Calculations on AsHLi4 (Cmc21) with HSE06 hybrid DFT yield a computed smallest direct gap of 2.34 eV and a bandgap calculated with spin–orbit coupling (SOC) of 2.34 eV.